DFT results

hafnium germanate (No. 65) by DFT-r2SCAN (remark: without LO-TO splitting) → maximum zone-center phonon frequency (no LO-TO splitting) 826 cm^-1